Compound, Space group, Case, Method, Remark, Result
W2MoSe4S2, "P3m1, #156", electrons, HSE06+SOC, -, "highest power factor over relaxation time (with a coefficient of at least 100 microvolt per K, 600 K) 11 ×10¹⁰ W/(m K² s); highest power factor over relaxation time (with a coefficient of at least 100 microvolt per K, 900 K) 16 ×10¹⁰ W/(m K² s)"
Ba3Sc(CO3)F7, "Cmcm, #63", electrons, HSE06+SOC, "The electrons are so heavy that they may hop rather than move in bands, which the calculation assumes", highest power factor over relaxation time (900 K) 2.9 ×10¹⁰ W/(m K² s)
iridium disulfide, "Pnma, #62", electrons, HSE06+SOC, -, highest power factor over relaxation time (300 K) 5.6 ×10¹⁰ W/(m K² s); highest power factor over relaxation time (600 K) 16 ×10¹⁰ W/(m K² s); highest power factor over relaxation time (900 K) 23 ×10¹⁰ W/(m K² s)
Ba2Sr3CaMg2Si4O16, Pm, holes, HSE06+SOC, -, highest power factor over relaxation time (600 K) 28 ×10¹⁰ W/(m K² s); highest power factor over relaxation time (900 K) 32 ×10¹⁰ W/(m K² s)
La2HfO5, "Pnma, #62", electrons, HSE06+SOC, -, highest power factor over relaxation time (300 K) 6.0 ×10¹⁰ W/(m K² s); highest power factor over relaxation time (600 K) 13 ×10¹⁰ W/(m K² s); highest power factor over relaxation time (900 K) 19 ×10¹⁰ W/(m K² s)
SrBe3O4, "P-62c, #190", holes, HSE06+SOC, -, highest power factor over relaxation time (900 K) 46 ×10¹⁰ W/(m K² s)
C10H12N2O4Zn, P2/c, electrons, r2SCAN+SOC, "The electrons are so heavy that they may hop rather than move in bands, which the calculation assumes", highest power factor over relaxation time (300 K) 7.5 ×10¹⁰ W/(m K² s); highest power factor over relaxation time (600 K) 7.2 ×10¹⁰ W/(m K² s); highest power factor over relaxation time (900 K) 5.8 ×10¹⁰ W/(m K² s)
hexagonal GeSb4Te7, P-3m1, electrons, HSE06+SOC, -, "highest power factor over relaxation time (with a coefficient of at least 100 microvolt per K, 300 K) 2.1 ×10¹⁰ W/(m K² s)"
Sr2ZnO3, "Pnma, #62", holes, HSE06+SOC, -, highest power factor over relaxation time (300 K) 10 ×10¹⁰ W/(m K² s); highest power factor over relaxation time (600 K) 19 ×10¹⁰ W/(m K² s)
MoCr2Si6, "C222, #21", electrons, HSE06+SOC, -, highest power factor over relaxation time (300 K) 9.6 ×10¹⁰ W/(m K² s); highest power factor over relaxation time (600 K) 29 ×10¹⁰ W/(m K² s); highest power factor over relaxation time (900 K) 46 ×10¹⁰ W/(m K² s)
YNb3S6, "P63/mcm, #193", electrons, r2SCAN+SOC, "The undoped crystal's own electrons and holes change the coefficient by 10 μV/K or more up to 10¹⁸ per cm³ at 600 K and up to 10¹⁹ at 900 K, and the second set's often at heavier doping and lower temperature too. Those values hang on the gap, and on giving electrons and holes the same relaxation time. r2SCAN usually makes a gap too narrow. HSE06 gives these bands a gap of 0.85 eV", highest power factor over relaxation time (600 K) 23 ×10¹⁰ W/(m K² s); highest power factor over relaxation time (900 K) 36 ×10¹⁰ W/(m K² s)
Ba2Pb, Pnma, electrons, r2SCAN+SOC, "The undoped crystal's own electrons and holes change the coefficient by 10 μV/K or more up to 10¹⁸ per cm³ at 300 K, up to 10¹⁹ at 600 K and up to 10²⁰ at 900 K, and the second set's often at heavier doping and lower temperature too. Those values hang on the gap, and on giving electrons and holes the same relaxation time. r2SCAN usually makes a gap too narrow", "highest power factor over relaxation time (with a coefficient of at least 100 microvolt per K, 600 K) 9.8 ×10¹⁰ W/(m K² s)"